Simulation summary

monoclinic hafnium dioxide (P2_1/c, monoclinic), Ba–N defect pair (BaHf–NO), charge +2, spin 1/2, on the O site with 3 Hf at a mean 2.08 Å, about C1 symmetry, nucleus: O with 1 N at 1.36 Å, 2 Hf at 2.15 to 2.27 Å and 1 Ba at 2.54 Å, 1.36 Å from the atom with the most spin
functional: DFT-HSE06
isotropic ¹⁷O hyperfine coupling a: -14.9 MHz
axial ¹⁷O hyperfine coupling b (A∥ = a + 2b): -25.8 MHz
quadrupole coupling eQVzz/h of ¹⁷O: -11.4 MHz
field-gradient asymmetry η: 0.23
net spin on the atom (in its Voronoi cell): 0.138 electrons
net s spin on the atom (in its PAW sphere): 0.002 electrons